r²SCAN gives the RuPt4Pd3 (1 0 0) surface in I4/mmm (film 7.7 angstroms in thickness) a vacuum work function of 5.3 eV.
HSE predicts that Sr_In[0] in Sr6ZnIn in C2/m (32-atom host supercell) (remark: doubtful: the average over energy may be far from the value at the Fermi level itself, and can even change the other way) has an electronic DOS in a window of about ±0.4 eV centered on the Fermi energy of 0.817 states/eV per atom.
BEEF-vdW predicts that V_Co[0] (next to 11 Co and 1 Ni) in Co4PtNi in Pmm2 (36-atom host supercell) has an electronic DOS in a window of about ±0.4 eV centered on the Fermi energy of 1.106 states/eV per atom, a DOS spin polarization near EF of -63.91 %, a total spin moment per cell of 44.92 μ_B and a maximum spin magnetic moment on a single atom of 1.787 μ_B.
r²SCAN predicts that Ir_Sn[0] in TiMnIrSn in F-43m (32-atom supercell, elemental reference states) (remark: doubtful: the cells may be in different spin or electronic states, so their differences needn't come from the stated change) has an E_form of 0.1 eV.